Computed values

Compound	Space group	Functional	Formation enthalpy [eV atom⁻¹]
YIr2Ga2	#139	PBEsol	-0.7